{"formula": "the second transition state in the aqueous cleavage of the Al-Sb bond of AlCl2(H2O)-SbH2 (a cluster model of AlSb) by HCl", "case": "3 further explicit waters, etchant at 1 mol/L, its parts already together, direct path with no adduct; at this point: Al-Cl forms and Al-Sb breaks", "xc": "B3LYP-D4/C-PCM", "length of the Al–Sb bond to the leaving group [Å]": 2.804, "modulus of the imaginary frequency ωi [cm⁻¹]": 53, "interatomic distance r(Al-Cl) for the developing bond [Å]": 3.443, "angle between the forming bond and the leaving-group bond [deg]": 65}